First-principles data

| Formula | Space group | Case | Method | Remark | Result |
|---|---|---|---|---|---|
| GaTe2Tl | I4/mcm, no. 140 | (101) slab, t_film = 10.5 Å | DFT-PBEsol | - | γ_surf 0.37 J/m^2 |
| GeSiTi | F222, no. 22 | (110) slab, t_film = 4.2 Å | DFT-PBEsol | doubtful | mean density of states in a window of roughly ±0.2 eV centred on EF 0.451 states/eV per atom |
| In4As3P | P-43m | - | DFT-PBE | - | energy relative to the composition-weighted average of InAs and InP in their F-43m forms 4.910 meV/atom |
| Ba2YNbO6 | Fm-3m | (110) surface, 11.9 Å film | WC | - | CBM depth below vacuum 2.18 eV |